| compound | space group | case | functional | remark | work function [eV] |
|---|---|---|---|---|---|
| Zr3Pt2AuAl3 | P-62m | (10-10)-oriented surface, 17.7 Å thick | hybrid DFT (HSE06) | - | 3.60 |
| AgCu7 | I4/mmm | (100)-oriented surface, 3.7 Å thick | hybrid DFT (HSE06) | - | 4.41 |
| BaOsF6 | R-3 | (11-20)-oriented surface, 3.7 Å thick | AM05 | - | 4.53 |
| BaAu3Si | I4mm | (100)-oriented surface, 7.0 Å thick | TM | - | 3.49 |
| Ta3Ru2Al | P4/mmm | (110)-oriented surface, 8.4 Å thick | vdW-DF-C09 | - | 4.27 |
| TaNb2Mo3 | P4/mmm | (110)-oriented surface, 9.0 Å thick | DFT (LDA) | - | 4.30 |
| LaPtGe3 | P2/m | (100)-oriented surface, 4.2 Å thick | rev-vdW-DF2 | - | 3.57 |
| Ba3Pd2Ge4 | C2/m | (110)-oriented surface, 15.9 Å thick | DFT-PBEsol | - | 3.09 |
| Al2BP2As | P3m1 | (11-20) surface, 5.5 Å film | PBEsol+D3(BJ) | - | 4.93 |
| BaPt2GeBi | P21/m | (010)-oriented surface, 9.3 Å thick | DFT (r2SCAN) | - | 3.47 |
| Ni3Al2 | Fdd2 | (100)-oriented surface, 8.4 Å thick | DFT-PBEsol | - | 4.82 |
| La3Ta2N6 | I4/mmm | (101)-oriented surface, 7.9 Å thick | DFT-PBEsol | - | 2.56 |
| Ca4YSe5 | I4/mmm | (110) surface, 11.6 Å film | r²SCAN+D3(BJ) | - | 2.28 |
| Ca4PdIn | C2/c | (001)-oriented surface, 5.6 Å thick | DFT (r2SCAN) | - | 2.78 |
| ordered Hf0.5Ti1.5CN | R3m | (11-20)-oriented surface, 7.7 Å thick | optB86b-vdW | - | 3.64 |
| YBiO2I2 | - | substitutional tellurium on the iodine site (Te_I) (next to 1 Bi, 4 I, 4 O and 4 Y) in a sheet, 1 of 8 replaced | HISS | doubtful: the run may have ended in a false, metastable or unconverged electronic or spin state | 6.69 |
| HfPd3 | R-3m | (0001)-oriented surface, 11.5 Å thick | r²SCAN+D3(BJ) | - | 4.91 |
| Y4HfN5 | I4/m | (110)-oriented surface, 21.3 Å thick | r²SCAN+SOC | - | 1.83 |
| NbNiSi2 | P4/nmm | (100)-oriented surface, 8.9 Å thick | DFT-PBEsol | - | 4.63 |
| WZnAl2 | I-4m2 | (100)-oriented surface, 9.2 Å thick | SCAN+rVV10 | - | 4.44 |
| SrNiSi2 | R-3m | (10-10)-oriented surface, 5.6 Å thick | r²SCAN+rVV10 | - | 3.45 |
| La3Pd2CuAl3 | P-62m | (10-10)-oriented surface, 6.3 Å thick | DFT-PBEsol | - | 2.66 |
| PbTe3 | P4/nmm | (100)-oriented surface, 8.9 Å thick | DFT-PBEsol | - | 4.43 |
| Sc3Pt2Ag3 | P-62m | (10-10)-oriented surface, 12.5 Å thick | hybrid DFT (HSE06) | - | 3.57 |